Compound; Symmetry; Method; Result
Li2 Na2 O6 Te1 Zn1; C2, no. 5; r²SCAN; volume per atom 10.5 Å³/atom
NaCHN4·H2O; Pmma, no. 51; HSE; calculated bandgap energy 6.08 eV
Ge2 Pt5; C2/c, no. 15; r²SCAN; density of states at the Fermi level with spin-orbit coupling 0.40 per eV per atom
RbK2TcO4; I-42m; HSE; calculated bandgap energy 2.08 eV
Bi14Mo5O36; C2; r²SCAN + SOC; "spin-orbit-induced spin splitting in the valence band 1 meV; conduction-electron spin splitting 18 meV"
Al1 Cu2 O7 Sr2 Y1; Ima2, no. 46; r²SCAN; "shear elastic modulus 65.2 GPa; tensile modulus 167 GPa; negative ratio of transverse to axial strain 0.28; density ρ 5.32 g cm⁻³; bulk modulus (K) 124 GPa; A^U 0.30"
Cu3 Pt1 Rh1; C2/m, no. 12; r²SCAN; "average Rh Bader charge -0.13 e; average Pt Bader charge -0.38 e; average Cu Bader charge 0.17 e"
MgHgZnF6; P-31c; r²SCAN; "V_zz at the Mg nucleus 0.43 ×10²¹ V/m²; Mg quadrupolar asymmetry parameter η_Q 0.00; Mg quadrupolar coupling constant C_Q (absolute value) 2.06 MHz; highest NQR transition frequency for Mg 0.617 MHz; V_zz at the Zn nucleus 1.66 ×10²¹ V/m²; Zn quadrupolar asymmetry parameter η_Q 0.00"
Cs4ScNp3S8; R-3m; r²SCAN+rVV10; "number of 5p electrons per cesium atom in filled states 5.9; band center ε_5p − E_VBM of occupied Cs states -9.96 eV; number of 3d electrons per scandium atom in filled states 1.5; number of 6d electrons per neptunium atom in filled states 1.9; number of 5f electrons per neptunium atom in filled states 4.2; band center ε_5f − E_VBM of occupied Np states -0.74 eV"
Al1 Ba2 F11 V2; P32, no. 145; r²SCAN+U; bulk modulus B 58 GPa
La1 Mg3 Pd2; C2/m, no. 12; r²SCAN; "partial DOS of La 5d states at E_F per eV and La atom 0.96; partial DOS of La 4f states at E_F per eV and La atom 0.099; partial DOS of Pd 4d states at E_F per eV and Pd atom 0.12"
Ca2 O6 Ru1 Sc1; P21/c, no. 14; HSE; calculated bandgap energy 2.25 eV